α-quartz SiO2 in P3221, Al on Si's site next to interstitial Li, charge 0, atom: Al with 4 O at 1.70 to 1.77 Å and 1 Li at 2.60 Å, part of the defect by r²SCAN ΔSCF (remark: such values missed their lab check, which had only other elements) => Al 2p core-level binding energy shift relative to substitutional Al on the Si site in charge state -1 1.35 eV, initial-state contribution to the Al 2p core-level shift relative to substitutional Al on the Si site in charge state -1 1.35 eV, core-hole screening contribution to the Al 2p binding-energy shift with respect to substitutional Al_Si with charge -1 0.00 eV